DFT results

Crystal	Case	Method	Remark	Smallest bond length d(B–Cl) [angstrom]	Distance from B to its farthest bonded Cl neighbor [angstrom]	B(adsorbate)-O(surface) bond distance [angstrom]	Δz above the uppermost heavy atom of the adsorbate-free surface [angstrom]
clean (0001) face of Al2O3 in the alpha phase	B atom (bonded to 3 Cl, and to O of the surface) of intact adsorbed BCl3, adsorbate coverage of 0.73 per nm²	r2SCAN+rVV10	at best metastable, as a reacted form is lower; a bond of the surface opens	1.92	2.00	1.39	1.7